Computed values

Task: estimate the HISS result for N on O's site next to interstitial H in monoclinic HfO2 (space group P21/c) (on the O site with 3 Hf neighbours at a mean 2.08 Å, net spin 1 μB at charge +3 and 0 μB at charge +2, in a metastable form at charge +3) (remark: it has rearranged away from the named sites; one charge is never the lowest (negative U); the pair isn't bound at some charges; such values missed their lab check).
Answer: vertical emission energy if radiative (electron capture at charge +3) 4.00 eV